Computed values

| crystal | space group | system | functional | remark | result |
|---|---|---|---|---|---|
| SrKSb | P63/mmc | - | GGA-PBEsol | - | elastic tensor component C13 12.96 GPa; elastic tensor component C33 43.77 GPa; elastic tensor component C44 20.65 GPa; Poisson's ratio (Voigt–Reuss–Hill average) 0.232; polycrystalline longitudinal elastic wave velocity v_l 3.540 km/s; isotropic aggregate V_S 2.092 km/s |
| ZnPt4Mn | P4/mmm | - | GGA-PBEsol | not the ground state | elastic tensor component C13 178.8 GPa; elastic tensor component C33 276.8 GPa; elastic tensor component C44 92.20 GPa; maximum site-projected spin moment 3.558 μ_B; Poisson's ratio (Voigt–Reuss–Hill average) 0.347; polycrystalline longitudinal elastic wave velocity v_l 4.280 km/s |
| AcCsTe2 | P63/mmc | - | r²SCAN | - | elastic tensor component C13 15.35 GPa; elastic tensor component C33 39.29 GPa; elastic tensor component C44 14.39 GPa; Poisson's ratio (Voigt–Reuss–Hill average) 0.268; polycrystalline longitudinal elastic wave velocity v_l 2.766 km/s; isotropic aggregate V_S 1.558 km/s |
| LaMnSiN | P4/nmm | - | GGA-PBEsol | - | elastic tensor component C13 99.40 GPa; elastic tensor component C33 294.4 GPa; elastic tensor component C44 74.49 GPa; maximum site-projected spin moment 1.500 μ_B; magnetocrystalline anisotropy energy (positive for an easy axis) 0.018 meV/atom; magnetocrystalline anisotropy energy per unit volume (positive values favor an easy axis) 0.187 MJ/m³ |
| Ag2ScMg | P4/mmm | lattice fixed to that of MgYAg2 | r²SCAN | - | elastic tensor component C13 34.72 GPa; elastic tensor component C33 64.85 GPa; elastic tensor component C44 30.91 GPa; Poisson's ratio (Voigt–Reuss–Hill average) 0.271; polycrystalline longitudinal elastic wave velocity v_l 3.660 km/s; isotropic aggregate V_S 2.053 km/s |
| CsSrBi | P4/nmm | at 3 GPa | r²SCAN | - | elastic tensor component C13 21.13 GPa; elastic tensor component C33 40.52 GPa; elastic tensor component C44 1.00 GPa; Poisson's ratio (Voigt–Reuss–Hill average) 0.411 |
| MgAt2 | I-42d | - | HSE | - | elastic tensor component C13 4.84 GPa; elastic tensor component C33 9.03 GPa; elastic tensor component C44 5.46 GPa; Poisson's ratio (Voigt–Reuss–Hill average) 0.231; polycrystalline longitudinal elastic wave velocity v_l 1.301 km/s; isotropic aggregate V_S 0.770 km/s |
| Sn2SrTe3 | P-3m1 | - | r²SCAN | - | elastic tensor component C13 30.48 GPa; elastic tensor component C33 63.80 GPa; elastic tensor component C44 38.27 GPa; Poisson's ratio (Voigt–Reuss–Hill average) 0.242; polycrystalline longitudinal elastic wave velocity v_l 3.609 km/s; isotropic aggregate V_S 2.106 km/s |